With r²SCAN+rVV10, we obtain for orthorhombic sodium lithium lead bromide NaLiPbBr₄ (Imma) a me* along b of 0.44 m₀, an effective electron mass in the a direction of 0.61 m₀ and an effective electron mass in the c direction of 1.1 m₀. Calculations on Ca2GeTe4 (Pnma) with r²SCAN+rVV10 yield a me* along b of 0.55 m₀, an effective electron mass in the c direction of 0.74 m₀ and an effective electron mass in the a direction of 0.84 m₀. With r²SCAN, we obtain for triclinic calcium thorium phosphate (P1̄) an effective mass of electrons at an angle of 21° to [101̄] of 13 m₀, a me* at 10° from the (010) plane normal of 20 m₀ and an effective mass of electrons at an angle of 15° to [101] of 35 m₀. With r²SCAN+rVV10, we obtain for orthorhombic potassium silver protactinium selenide KAgPaSe₃ (Cmcm) an effective electron mass in the a direction of 2.9 m₀, a me* along b of 11 m₀ and an effective electron mass in the c direction of 14 m₀. With r²SCAN+rVV10, we obtain for orthorhombic BPSe₄ (I222) an effective electron mass in the c direction of 0.56 m₀, a me* along b of 0.67 m₀ and an effective electron mass in the a direction of 2.4 m₀. Calculations on monoclinic cesium copper silver phosphide Cs₄CuAgP₂ (C2/m) with r²SCAN+rVV10 yield a CB effective mass me* at 6° from the a* direction of 0.31 m₀, an electron mass 6° off the c-axis of 0.42 m₀ and a me* along b of 0.52 m₀. Calculations on rhombohedral ZnIn₄P₄S (R3m) with r²SCAN+rVV10 yield an in-plane (ab) electron effective mass of 0.11 m₀ and an effective electron mass in the c direction of 0.11 m₀. With r²SCAN, we obtain for monoclinic sodium strontium tantalum sulfide Na₃Sr₂TaS₆ (C2/m) a CB effective mass me* at 18° from the a* direction of 1.1 m₀, an electron mass 18° off the c-axis of 1.2 m₀ and a me* along b of 1.2 m₀. With r²SCAN+U, we obtain for triclinic iron zirconium fluoride FeZrF₆ (P1̄) an electron mass 22° off the c-axis of 4.6 m₀ and a CB effective mass me* at 45° from the a* direction of 13 m₀. Calculations on orthorhombic rubidium tin arsenide Rb₂SnAs₂ (Ibam) with r²SCAN+rVV10 yield an effective electron mass in the c direction of 0.19 m₀, an effective electron mass in the a direction of 0.28 m₀ and a me* along b of 0.29 m₀. With r²SCAN, we obtain for rhombohedral barium yttrium bismuth oxide Ba₂YBiO₆ (R3̄) an in-plane (ab) electron effective mass of 0.55 m₀ and an effective electron mass in the c direction of 0.57 m₀. With r²SCAN+U+rVV10, we obtain for monoclinic cesium chromium tin chloride Cs₃Cr₂SnCl₉ (C2) an effective mass of electrons at an angle of 6° to [101] of 0.32 m₀, an effective mass of electrons at an angle of 12° to [101̄] of 1.8 m₀ and a me* along b of 5.9 m₀. Calculations on C12H13CuN3O8 (P-1) with r²SCAN+rVV10 yield an effective electron mass in the a direction of 19 m₀. With r²SCAN+rVV10, we obtain for monoclinic YBrCl₂ (C2/m) a me* along b of 0.86 m₀, an effective mass of electrons at an angle of 2° to [101] of 0.90 m₀ and an effective mass of electrons at an angle of 6° to [101̄] of 3.0 m₀. With r²SCAN, we obtain for tetragonal NaCmMo₂O₈ (I4̄) an in-plane (ab) electron effective mass of 1.6 m₀ and an effective electron mass in the c direction of 26 m₀. With r²SCAN+rVV10, we obtain for trigonal thallium lead dysprosium chloride TlPbDyCl₆ (P3̄1c) an in-plane (ab) electron effective mass of 1.4 m₀ and an effective electron mass in the c direction of 3.6 m₀. With r²SCAN, we obtain for monoclinic monocalcium aluminate (P2₁) a me* along b of 0.44 m₀, an effective mass of electrons at an angle of 10° to [101̄] of 0.45 m₀ and an effective mass of electrons at an angle of 17° to [101] of 0.48 m₀. With r²SCAN, we obtain for triclinic lithium bismuth sulfide Li₂BiS₃ (P1̄) an electron effective mass at 7° from the a axis of 0.13 m₀, a me* at 15° from the (010) plane normal of 3.8 m₀ and a me* (7° from c*) of 10 m₀. With r²SCAN+rVV10, we obtain for CsGa3S5 (P21/c) a CB effective mass me* at 9° from the a* direction of 0.35 m₀, a me* along b of 0.38 m₀ and an electron mass 9° off the c-axis of 0.55 m₀. With r²SCAN+rVV10, we obtain for monoclinic potassium zinc indium bromide KZnInBr₄ (P2₁/m) an effective mass of electrons at an angle of 5° to [101̄] of 0.53 m₀, a me* along b of 0.71 m₀ and an effective mass of electrons at an angle of 10° to [101] of 1.4 m₀. Calculations on tetragonal EuBi₂O₄I (P4/mmm) with r²SCAN yield an in-plane (ab) electron effective mass of 16 m₀ and an effective electron mass in the c direction of 35 m₀. With r²SCAN+rVV10, we obtain for Cs2CaMgBi2 (P-4m2) an in-plane (ab) electron effective mass of 0.14 m₀ and an effective electron mass in the c direction of 0.21 m₀. With r²SCAN+rVV10, we obtain for orthorhombic cesium gold protactinium sulfide CsAuPaS₃ (Cmcm) an effective electron mass in the a direction of 3.5 m₀, an effective electron mass in the c direction of 19 m₀ and a me* along b of 22 m₀. With r²SCAN, we obtain for orthorhombic calcium tin phosphide Ca₅Sn₂P₆ (Pbam) an effective electron mass in the c direction of 0.16 m₀, a me* along b of 0.39 m₀ and an effective electron mass in the a direction of 0.49 m₀. Calculations on tetragonal potassium copper manganese bromide K₂CuMnBr₆ (I4/m) with r²SCAN+U+rVV10 yield an in-plane (ab) electron effective mass of 0.54 m₀. Calculations on monoclinic sodium calcium neptunium sulfide Na₃Ca₂NpS₆ (C2/m) with r²SCAN yield an effective mass of electrons at an angle of 15° to [101] of 3.2 m₀, a me* along b of 3.3 m₀ and an effective mass of electrons at an angle of 15° to [101̄] of 5.4 m₀. Calculations on orthorhombic LiSrTa₂O₆(OH) (Ama2) with r²SCAN yield an effective electron mass in the a direction of 0.30 m₀ and a me* along b of 0.32 m₀. With r²SCAN, we obtain for monoclinic La(OH)S (P2₁/m) a me* along b of 1.1 m₀, an electron effective mass at 4° from the a axis of 1.5 m₀ and a me* (4° from c*) of 2.2 m₀. Calculations on orthorhombic strontium nickel neptunium sulfide SrNiNpS₃ (Cmcm) with r²SCAN yield an effective electron mass in the a direction of 0.32 m₀, an effective electron mass in the c direction of 1.1 m₀ and a me* along b of 2.9 m₀. With r²SCAN, we obtain for tetragonal lithium iron nitride Li₆FeN₄ (P4₂/nmc) an in-plane (ab) electron effective mass of 1.1 m₀ and an effective electron mass in the c direction of 4.4 m₀. Calculations on monoclinic potassium cerium erbium selenide K₂CeErSe₄ (P2/m) with r²SCAN+rVV10 yield a CB effective mass me* at 16° from the a* direction of 1.6 m₀, a me* along b of 1.6 m₀ and an electron mass 16° off the c-axis of 2.1 m₀. With r²SCAN, we obtain for Bi7Ta3O18 (P1) a CB effective mass me* at 4° from the a* direction of 0.67 m₀, a me* (9° from c*) of 0.90 m₀ and a me* along b of 1.7 m₀.